Compound  Space group  Case  Theory  Remark  ¹⁹⁹Hg isotropic hyperfine parameter a [MHz]  Anisotropic ¹⁹⁹Hg hyperfine constant b (A∥ = a + 2b) [MHz]
rutile TiO2  P42/mnm  Hg on Ti's site, charge -1, spin 1/2, about Ci symmetry, nucleus: Hg with 6 O at 2.11 to 2.31 Å, part of the defect and with the most spin  r2SCAN on HSE06 geometries  this charge is never the stable one; the isotropic part lacks core polarization  -1023  -117